Relaxed structures from a DFT study of RhCl3 adsorbed on Rh(100)

They can include metastable forms and reference structures, such as a clean host or a free molecule. Learned potentials proposed many of the starting structures, and made any amorphous part.

A slab (Cl3Rh81), relaxed in rev-vdW-DF2 with the first 48 atoms held:
84
Lattice="10.7803 0 0 0 10.7803 0 0 0 25" pbc="T T F"
Rh 0 0 6
Rh 2.695 0 6
Rh 5.39 0 6
Rh 8.085 0 6
Rh 0 2.695 6
Rh 2.695 2.695 6
Rh 5.39 2.695 6
Rh 8.085 2.695 6
Rh 0 5.39 6
Rh 2.695 5.39 6
Rh 5.39 5.39 6
Rh 8.085 5.39 6
Rh 0 8.085 6
Rh 2.695 8.085 6
Rh 5.39 8.085 6
Rh 8.085 8.085 6
Rh 1.347 1.347 7.906
Rh 4.043 1.347 7.906
Rh 6.738 1.347 7.906
Rh 9.433 1.347 7.906
Rh 1.347 4.043 7.906
Rh 4.043 4.043 7.906
Rh 6.738 4.043 7.906
Rh 9.433 4.043 7.906
Rh 1.347 6.738 7.906
Rh 4.043 6.738 7.906
Rh 6.738 6.738 7.906
Rh 9.433 6.738 7.906
Rh 1.347 9.433 7.906
Rh 4.043 9.433 7.906
Rh 6.738 9.433 7.906
Rh 9.433 9.433 7.906
Rh 0 0 9.811
Rh 2.695 0 9.811
Rh 5.39 0 9.811
Rh 8.085 0 9.811
Rh 0 2.695 9.811
Rh 2.695 2.695 9.811
Rh 5.39 2.695 9.811
Rh 8.085 2.695 9.811
Rh 0 5.39 9.811
Rh 2.695 5.39 9.811
Rh 5.39 5.39 9.811
Rh 8.085 5.39 9.811
Rh 0 8.085 9.811
Rh 2.695 8.085 9.811
Rh 5.39 8.085 9.811
Rh 8.085 8.085 9.811
Rh 1.351 1.346 11.731
Rh 6.734 1.346 11.732
Rh 9.433 1.351 11.718
Rh 1.356 4.034 11.732
Rh 4.043 4.038 11.735
Rh 6.729 4.034 11.732
Rh 9.433 4.045 11.72
Rh 1.356 6.747 11.732
Rh 4.043 6.742 11.735
Rh 6.729 6.747 11.732
Rh 9.433 6.736 11.72
Rh 1.351 9.434 11.732
Rh 6.734 9.434 11.732
Rh 9.433 9.429 11.718
Rh 4.043 1.343 11.755
Rh 4.043 9.437 11.755
Rh 8.103 0 13.545
Rh 10.763 0 13.544
Rh 2.684 5.39 13.542
Rh 5.401 5.39 13.542
Rh 2.594 0 13.614
Rh 5.491 0 13.614
Rh 2.632 2.722 13.614
Rh 5.454 2.722 13.614
Rh 8.105 2.701 13.551
Rh 10.76 2.701 13.551
Rh 8.091 5.39 13.553
Rh 10.774 5.39 13.553
Rh 2.632 8.058 13.614
Rh 5.454 8.058 13.614
Rh 8.105 8.08 13.551
Rh 10.76 8.079 13.552
Cl 4.043 2.355 15.542
Cl 4.042 8.426 15.542
Rh 4.042 0 15.605
Cl 4.032 0 17.878

A slab (Cl3Rh81), relaxed in rev-vdW-DF2 with the first 48 atoms held:
84
Lattice="10.7803 0 0 0 10.7803 0 0 0 25" pbc="T T F"
Rh 0 0 6
Rh 2.695 0 6
Rh 5.39 0 6
Rh 8.085 0 6
Rh 0 2.695 6
Rh 2.695 2.695 6
Rh 5.39 2.695 6
Rh 8.085 2.695 6
Rh 0 5.39 6
Rh 2.695 5.39 6
Rh 5.39 5.39 6
Rh 8.085 5.39 6
Rh 0 8.085 6
Rh 2.695 8.085 6
Rh 5.39 8.085 6
Rh 8.085 8.085 6
Rh 1.347 1.347 7.906
Rh 4.043 1.347 7.906
Rh 6.738 1.347 7.906
Rh 9.433 1.347 7.906
Rh 1.347 4.043 7.906
Rh 4.043 4.043 7.906
Rh 6.738 4.043 7.906
Rh 9.433 4.043 7.906
Rh 1.347 6.738 7.906
Rh 4.043 6.738 7.906
Rh 6.738 6.738 7.906
Rh 9.433 6.738 7.906
Rh 1.347 9.433 7.906
Rh 4.043 9.433 7.906
Rh 6.738 9.433 7.906
Rh 9.433 9.433 7.906
Rh 0 0 9.811
Rh 2.695 0 9.811
Rh 5.39 0 9.811
Rh 8.085 0 9.811
Rh 0 2.695 9.811
Rh 2.695 2.695 9.811
Rh 5.39 2.695 9.811
Rh 8.085 2.695 9.811
Rh 0 5.39 9.811
Rh 2.695 5.39 9.811
Rh 5.39 5.39 9.811
Rh 8.085 5.39 9.811
Rh 0 8.085 9.811
Rh 2.695 8.085 9.811
Rh 5.39 8.085 9.811
Rh 8.085 8.085 9.811
Rh 1.348 1.35 11.72
Rh 4.051 1.338 11.733
Rh 6.738 1.343 11.735
Rh 9.425 1.339 11.732
Rh 1.348 4.04 11.72
Rh 6.738 4.046 11.735
Rh 4.051 4.051 11.732
Rh 9.425 4.051 11.732
Rh 1.348 6.734 11.719
Rh 4.046 6.739 11.731
Rh 9.429 6.738 11.732
Rh 1.348 9.436 11.719
Rh 4.046 9.432 11.732
Rh 9.429 9.432 11.732
Rh 6.737 6.742 11.754
Rh 6.737 9.428 11.754
Rh 5.379 2.695 13.543
Rh 8.097 2.695 13.543
Rh 0.018 8.085 13.545
Rh 2.678 8.085 13.545
Rh 0.02 0.005 13.552
Rh 2.676 0.005 13.552
Rh 5.328 0.026 13.615
Rh 8.149 0.027 13.614
Rh 0.007 2.695 13.553
Rh 2.69 2.695 13.553
Rh 0.021 5.384 13.552
Rh 2.676 5.385 13.552
Rh 5.327 5.364 13.615
Rh 8.149 5.363 13.614
Rh 5.291 8.085 13.615
Rh 8.184 8.085 13.613
Cl 6.738 5.731 15.543
Cl 6.739 10.44 15.543
Rh 6.74 8.085 15.608
Cl 6.758 8.087 17.881

A slab (Cl3Rh81), relaxed in rev-vdW-DF2 with the first 48 atoms held:
84
Lattice="10.7803 0 0 0 10.7803 0 0 0 25" pbc="T T F"
Rh 0 0 6
Rh 2.695 0 6
Rh 5.39 0 6
Rh 8.085 0 6
Rh 0 2.695 6
Rh 2.695 2.695 6
Rh 5.39 2.695 6
Rh 8.085 2.695 6
Rh 0 5.39 6
Rh 2.695 5.39 6
Rh 5.39 5.39 6
Rh 8.085 5.39 6
Rh 0 8.085 6
Rh 2.695 8.085 6
Rh 5.39 8.085 6
Rh 8.085 8.085 6
Rh 1.347 1.347 7.906
Rh 4.043 1.347 7.906
Rh 6.738 1.347 7.906
Rh 9.433 1.347 7.906
Rh 1.347 4.043 7.906
Rh 4.043 4.043 7.906
Rh 6.738 4.043 7.906
Rh 9.433 4.043 7.906
Rh 1.347 6.738 7.906
Rh 4.043 6.738 7.906
Rh 6.738 6.738 7.906
Rh 9.433 6.738 7.906
Rh 1.347 9.433 7.906
Rh 4.043 9.433 7.906
Rh 6.738 9.433 7.906
Rh 9.433 9.433 7.906
Rh 0 0 9.811
Rh 2.695 0 9.811
Rh 5.39 0 9.811
Rh 8.085 0 9.811
Rh 0 2.695 9.811
Rh 2.695 2.695 9.811
Rh 5.39 2.695 9.811
Rh 8.085 2.695 9.811
Rh 0 5.39 9.811
Rh 2.695 5.39 9.811
Rh 5.39 5.39 9.811
Rh 8.085 5.39 9.811
Rh 0 8.085 9.811
Rh 2.695 8.085 9.811
Rh 5.39 8.085 9.811
Rh 8.085 8.085 9.811
Rh 1.347 1.337 11.726
Rh 6.731 1.335 11.728
Rh 4.035 1.354 11.745
Rh 9.452 1.35 11.748
Rh 1.344 4.043 11.722
Rh 4.053 4.043 11.715
Rh 6.741 4.043 11.711
Rh 9.425 4.043 11.717
Rh 1.347 6.748 11.726
Rh 4.035 6.731 11.745
Rh 9.452 6.735 11.748
Rh 6.731 6.75 11.728
Rh 1.347 9.433 11.737
Rh 4.047 9.433 11.742
Rh 6.734 9.433 11.729
Rh 9.431 9.433 11.73
Rh 8.082 0.007 13.545
Rh 8.082 8.078 13.544
Rh 10.747 0.035 13.608
Rh 2.696 0.06 13.591
Rh 5.423 0.057 13.614
Rh 2.733 2.679 13.57
Rh 5.416 2.716 13.552
Rh 8.065 2.7 13.553
Rh 10.738 2.682 13.579
Rh 2.732 5.406 13.57
Rh 5.416 5.37 13.552
Rh 8.065 5.385 13.553
Rh 10.738 5.404 13.579
Rh 2.696 8.025 13.591
Rh 5.423 8.028 13.614
Rh 10.747 8.05 13.609
Cl 1.34 4.042 15.173
Cl 0.378 9.433 15.607
Rh 2.691 9.433 15.631
Cl 5.007 9.433 15.591

A slab (Cl3Rh81), relaxed in rev-vdW-DF2 with the first 48 atoms held:
84
Lattice="10.7803 0 0 0 10.7803 0 0 0 25" pbc="T T F"
Rh 0 0 6
Rh 2.695 0 6
Rh 5.39 0 6
Rh 8.085 0 6
Rh 0 2.695 6
Rh 2.695 2.695 6
Rh 5.39 2.695 6
Rh 8.085 2.695 6
Rh 0 5.39 6
Rh 2.695 5.39 6
Rh 5.39 5.39 6
Rh 8.085 5.39 6
Rh 0 8.085 6
Rh 2.695 8.085 6
Rh 5.39 8.085 6
Rh 8.085 8.085 6
Rh 1.347 1.347 7.906
Rh 4.043 1.347 7.906
Rh 6.738 1.347 7.906
Rh 9.433 1.347 7.906
Rh 1.347 4.043 7.906
Rh 4.043 4.043 7.906
Rh 6.738 4.043 7.906
Rh 9.433 4.043 7.906
Rh 1.347 6.738 7.906
Rh 4.043 6.738 7.906
Rh 6.738 6.738 7.906
Rh 9.433 6.738 7.906
Rh 1.347 9.433 7.906
Rh 4.043 9.433 7.906
Rh 6.738 9.433 7.906
Rh 9.433 9.433 7.906
Rh 0 0 9.811
Rh 2.695 0 9.811
Rh 5.39 0 9.811
Rh 8.085 0 9.811
Rh 0 2.695 9.811
Rh 2.695 2.695 9.811
Rh 5.39 2.695 9.811
Rh 8.085 2.695 9.811
Rh 0 5.39 9.811
Rh 2.695 5.39 9.811
Rh 5.39 5.39 9.811
Rh 8.085 5.39 9.811
Rh 0 8.085 9.811
Rh 2.695 8.085 9.811
Rh 5.39 8.085 9.811
Rh 8.085 8.085 9.811
Rh 6.738 1.343 11.719
Rh 4.034 1.354 11.73
Rh 9.439 1.352 11.738
Rh 1.354 4.032 11.747
Rh 4.045 4.045 11.735
Rh 6.738 4.039 11.713
Rh 9.434 4.038 11.726
Rh 1.366 6.734 11.743
Rh 4.039 6.736 11.728
Rh 6.736 6.746 11.714
Rh 9.439 6.745 11.724
Rh 1.333 9.428 11.747
Rh 4.037 9.433 11.725
Rh 6.742 9.434 11.721
Rh 9.44 9.428 11.741
Rh 1.341 1.368 11.764
Rh 5.41 2.686 13.543
Rh 5.432 5.399 13.542
Rh 8.076 5.39 13.531
Rh 10.741 5.393 13.518
Rh 8.076 -0.001 13.554
Rh 10.775 0 13.567
Rh 2.709 2.63 13.625
Rh 8.061 2.692 13.552
Rh 2.746 5.47 13.632
Rh 2.717 8.115 13.564
Rh 5.393 8.093 13.551
Rh 8.062 8.089 13.553
Rh 10.774 8.11 13.645
Rh 2.701 10.765 13.558
Rh 5.392 10.776 13.551
Rh 10.745 2.669 13.658
Cl 3.014 3.998 15.594
Rh 1.15 5.463 15.722
Cl 10.531 3.455 15.876
Cl 10.668 7.405 15.898

A slab (Cl3Rh81), relaxed in rev-vdW-DF2 with the first 48 atoms held:
84
Lattice="10.7803 0 0 0 10.7803 0 0 0 25" pbc="T T F"
Rh 0 0 6
Rh 2.695 0 6
Rh 5.39 0 6
Rh 8.085 0 6
Rh 0 2.695 6
Rh 2.695 2.695 6
Rh 5.39 2.695 6
Rh 8.085 2.695 6
Rh 0 5.39 6
Rh 2.695 5.39 6
Rh 5.39 5.39 6
Rh 8.085 5.39 6
Rh 0 8.085 6
Rh 2.695 8.085 6
Rh 5.39 8.085 6
Rh 8.085 8.085 6
Rh 1.347 1.347 7.906
Rh 4.043 1.347 7.906
Rh 6.738 1.347 7.906
Rh 9.433 1.347 7.906
Rh 1.347 4.043 7.906
Rh 4.043 4.043 7.906
Rh 6.738 4.043 7.906
Rh 9.433 4.043 7.906
Rh 1.347 6.738 7.906
Rh 4.043 6.738 7.906
Rh 6.738 6.738 7.906
Rh 9.433 6.738 7.906
Rh 1.347 9.433 7.906
Rh 4.043 9.433 7.906
Rh 6.738 9.433 7.906
Rh 9.433 9.433 7.906
Rh 0 0 9.811
Rh 2.695 0 9.811
Rh 5.39 0 9.811
Rh 8.085 0 9.811
Rh 0 2.695 9.811
Rh 2.695 2.695 9.811
Rh 5.39 2.695 9.811
Rh 8.085 2.695 9.811
Rh 0 5.39 9.811
Rh 2.695 5.39 9.811
Rh 5.39 5.39 9.811
Rh 8.085 5.39 9.811
Rh 0 8.085 9.811
Rh 2.695 8.085 9.811
Rh 5.39 8.085 9.811
Rh 8.085 8.085 9.811
Rh 1.337 1.34 11.733
Rh 4.043 1.348 11.715
Rh 6.755 1.343 11.738
Rh 9.439 1.349 11.721
Rh 1.357 4.038 11.722
Rh 6.73 4.037 11.724
Rh 4.052 4.054 11.738
Rh 1.328 6.743 11.738
Rh 4.033 6.736 11.718
Rh 9.439 6.735 11.724
Rh 1.357 9.435 11.717
Rh 4.056 9.421 11.729
Rh 6.729 9.441 11.721
Rh 9.42 9.422 11.743
Rh 9.423 4.053 11.754
Rh 6.754 6.744 11.751
Rh 2.702 2.686 13.55
Rh 2.694 8.088 13.549
Rh 0.054 0.035 13.574
Rh 2.717 0.003 13.552
Rh 5.37 0.021 13.553
Rh 8.051 0.049 13.581
Rh 0.046 2.673 13.612
Rh 5.384 2.672 13.552
Rh 8.063 2.681 13.614
Rh 5.339 5.35 13.584
Rh 0.03 5.397 13.617
Rh 2.675 5.39 13.552
Rh 8.091 5.369 13.622
Rh 0.053 8.058 13.581
Rh 5.329 8.13 13.589
Rh 8.079 8.091 13.596
Rh 9.492 3.979 15.236
Cl 6.555 6.757 15.203
Cl 9.501 9.506 15.185
Cl 9.491 3.957 17.43

A slab (Cl3Rh81), relaxed in rev-vdW-DF2 with the first 48 atoms held:
84
Lattice="10.7803 0 0 0 10.7803 0 0 0 25" pbc="T T F"
Rh 0 0 6
Rh 2.695 0 6
Rh 5.39 0 6
Rh 8.085 0 6
Rh 0 2.695 6
Rh 2.695 2.695 6
Rh 5.39 2.695 6
Rh 8.085 2.695 6
Rh 0 5.39 6
Rh 2.695 5.39 6
Rh 5.39 5.39 6
Rh 8.085 5.39 6
Rh 0 8.085 6
Rh 2.695 8.085 6
Rh 5.39 8.085 6
Rh 8.085 8.085 6
Rh 1.347 1.347 7.906
Rh 4.043 1.347 7.906
Rh 6.738 1.347 7.906
Rh 9.433 1.347 7.906
Rh 1.347 4.043 7.906
Rh 4.043 4.043 7.906
Rh 6.738 4.043 7.906
Rh 9.433 4.043 7.906
Rh 1.347 6.738 7.906
Rh 4.043 6.738 7.906
Rh 6.738 6.738 7.906
Rh 9.433 6.738 7.906
Rh 1.347 9.433 7.906
Rh 4.043 9.433 7.906
Rh 6.738 9.433 7.906
Rh 9.433 9.433 7.906
Rh 0 0 9.811
Rh 2.695 0 9.811
Rh 5.39 0 9.811
Rh 8.085 0 9.811
Rh 0 2.695 9.811
Rh 2.695 2.695 9.811
Rh 5.39 2.695 9.811
Rh 8.085 2.695 9.811
Rh 0 5.39 9.811
Rh 2.695 5.39 9.811
Rh 5.39 5.39 9.811
Rh 8.085 5.39 9.811
Rh 0 8.085 9.811
Rh 2.695 8.085 9.811
Rh 5.39 8.085 9.811
Rh 8.085 8.085 9.811
Rh 6.738 1.348 11.715
Rh 9.433 1.348 11.715
Rh 1.349 1.355 11.724
Rh 4.041 1.355 11.724
Rh 1.345 4.045 11.742
Rh 4.046 4.045 11.742
Rh 6.728 4.055 11.73
Rh 9.443 4.055 11.73
Rh 6.733 6.741 11.727
Rh 9.438 6.741 11.728
Rh 1.343 9.427 11.726
Rh 4.048 9.427 11.726
Rh 6.731 9.425 11.727
Rh 9.439 9.425 11.727
Rh 1.357 6.727 11.757
Rh 4.034 6.727 11.757
Rh 5.398 0.019 13.549
Rh 8.085 0.011 13.55
Rh 10.773 0.02 13.549
Rh 8.086 2.69 13.549
Rh 8.086 5.38 13.541
Rh 8.085 8.1 13.54
Rh 2.695 10.765 13.543
Rh 2.695 2.588 13.607
Rh 5.417 2.671 13.55
Rh 10.755 2.671 13.55
Rh 2.695 5.338 13.636
Rh 5.442 5.35 13.614
Rh 10.73 5.349 13.614
Rh 2.696 8.15 13.576
Rh 5.425 8.155 13.614
Rh 10.746 8.155 13.614
Cl 2.696 3.897 15.581
Cl 0.371 6.822 15.605
Cl 5.016 6.822 15.605
Rh 2.693 6.881 15.673
